Task: estimate the optB88-vdW//rev-vdW-DF2 result for the surface reaction IrCl(CO)₃_ads → Ir(CO)₃_ads + Cl_ads on Ir(111) with 5.8 × 10¹⁴ cm⁻² of preadsorbed CO (1.03 nm² cell) (remark: the same calculation in rev-vdW-DF2 missed its lab check on clean surfaces' barriers; the layer rearranges into a higher form than its reference, and a lower one may exist).
Answer: reaction barrier measured from the adsorbed reactant 0.17 eV, apparent activation barrier, referenced to the gas-phase reactant -2.22 eV and transition-state destabilisation relative to the clean surface, both energies referenced to the gas (positive = less stable) 0.86 eV

Task: estimate the optB88-vdW//rev-vdW-DF2 result for the reaction cyclo[C(CHCO)CHCHCHCH]* → cyclo[C(CH)CHCHCHCH]* + CO* on Rh(100) (remark: the same calculation in rev-vdW-DF2 missed its lab check).
Answer: reaction barrier measured from the adsorbed reactant 0.55 eV

Task: estimate the RPBE//rev-vdW-DF2 result for the reaction Ru(cyclo[C(CHCH3)CHCHCHCHCH])(chd)* → Ru(chd)* + cyclo[C(CHCH3)CHCHCHCHCH]* on Ru(0001) (chd: 1,3-cyclohexadiene) (remark: an adsorbate's ring lies on the surface, and has nearly left its metal; the barrier may be too low, as DFT didn't follow the whole path).
Answer: reaction barrier measured from the adsorbed reactant 0.35 eV